the gas-phase silylation Ni(tmeda)Cl2 + Si2H6 → Ni(tmeda)(SiH3)Cl + SiH3Cl, tmeda: tetramethylethylenediamine / ωB97X-D3(BJ) / length of the new nickel–silicon bond in the first reaction product 2.22 Å / Mayer bond order of the new Ni-Si bond in the first product 0.95 / Hirshfeld atomic charge of nickel in product 1 -0.04 e / distance between the newly bonded Si and Cl atoms in the second product 2.05 Å / Si–Cl Mayer bond order in the second product (new bond) 1.13 / Hirshfeld charge on Si in the second product 0.34 e
gas-phase silylation Ni(acac)2 + Si2H6 → Ni(SiH3)(acac) + SiH3OC(CH3)(CHC(CH3)(O)), acac: acetylacetonate / ωB97X-D3(BJ) / length of the new nickel–silicon bond in the first reaction product 2.33 Å / Mayer bond order of the new Ni-Si bond in the first product 0.97 / Hirshfeld atomic charge of nickel in product 1 0.29 e